First-principles data

Compound; Symmetry; Case; Theory; Remark; Result
KAu3O2; P-3m1, no. 164; -; HSE06@PBE; -; computed minimum direct energy gap 2.740 eV
Hf2VC3; P-3m1; -; revPBE; -; computed E_g 0.0 eV
C15 CaPd2; Fd-3m; -; r2SCAN; -; cell volume per atom 19 A^3/atom
In3Ga2P3As2; Imm2; +1.5% biaxial strain in the (010) plane; LDA; -; "lattice parameter a 4.107 angstrom; lattice parameter b 4.009 angstrom; c-axis lattice parameter 29.22 angstrom; ρ 5.016 g/cc; average nearest-neighbour interatomic distance 2.465 angstrom; shortest As nearest-neighbour distance 2.446 angstrom"
CaMg2Sb2; P-3m1, no. 164; +2.4% uniaxial strain along [1-100]; PBE; doubtful; "average high-frequency dielectric constant 10.76; isotropically averaged refractive index n(λ → ∞) 3.280"
MgZnFe2F10; C2, no. 5; -; PBEsol; "not the ground state; doubtful"; orientationally averaged effective hole mass (harmonic average) 4.943 m₀
W3GePb5; Fmm2, no. 42; -; r2SCAN; doubtful: it includes the strain energy of another functional's geometry; heat of formation 0.9 eV/atom
SrAl2HfO6; R32, no. 155; on the lattice of BaAl2HfO6; r2SCAN+rVV10; -; electron band mass 0.65 m₀